Calculated properties

Within B2GP-PLYP-D3(BJ)//ωB97X-D3(BJ), the gas-phase ion-pair formation e⁻ + IrCl(CO)2 → Ir(CO)2⁺ + Cl⁻ + e⁻ (remark: not checked against measurements; a ground state's spin is unsure) is found to have a thermodynamic threshold (T = 0 K) of 9.00 eV.
Within B2GP-PLYP-D3(BJ)//ωB97X-D3(BJ), the gas-phase ion-pair formation e⁻ + WF5(SMe) → WF5⁻ + SMe⁺ + e⁻ (remark: not checked against measurements) is found to have a thermodynamic threshold (T = 0 K) of 9.35 eV.